W2Cu3Zn (P4/mmm), on the lattice of W2Ir3Zn by r²SCAN => (ρλ)_c 24.67 10⁻¹⁶ Ω m²
NbTa2C2 (R-3m, rhombohedral), at the lattice parameters of NbV2C2 by r²SCAN => (ρλ)_c 9.225 10⁻¹⁶ Ω m²
Ta4Al (I4/m, tetragonal) by r²SCAN => (ρλ)_c 12.88 10⁻¹⁶ Ω m²
RhPtNiAl3 (P3m1), -3% biaxial strain in the (0001) plane by r²SCAN => (ρλ)_c 8.470 10⁻¹⁶ Ω m², strain energy 29.56 meV/atom, average in-plane normal stress (+ tensile, − compressive) -12.08 GPa
CaLu2Ru (P4/mmm, tetragonal), at the lattice parameters of CaY2Ru by r²SCAN => (ρλ)_c 14.93 10⁻¹⁶ Ω m²
MgYAu2Ga2 (P-3m1, trigonal) by r²SCAN => (ρλ)_c 15.06 10⁻¹⁶ Ω m²
Nb2RuAl3 (R-3m) by r²SCAN => (ρλ)_c 13.70 10⁻¹⁶ Ω m²
Ag2La3In (P4/mmm, tetragonal) by PBEsol => (ρλ)_c 16.68 10⁻¹⁶ Ω m², VRH Poisson's ratio 0.387, isotropic aggregate V_P 3.138 km s⁻¹, polycrystalline transverse sound velocity 1.350 km s⁻¹, Debye temperature derived from elastic moduli 150.6 K